At the DFT-r2SCAN level, ordered Ba₀.₂₅Sr₀.₇₅PtTe (space group C2/m, no. 12) shows a mean Ba–neighbor distance (12 nearest neighbors) of 3.509 angstrom and a mean Sr–neighbor distance (12 nearest neighbors) of 3.450 angstrom.
At the DFT-PBEsol level, Ba₂SrAu₂Zn₂As₄ (space group C2/m, no. 12) shows a mean Ba–neighbor distance (12 nearest neighbors) of 3.420 angstrom and a mean Sr–neighbor distance (12 nearest neighbors) of 3.394 angstrom.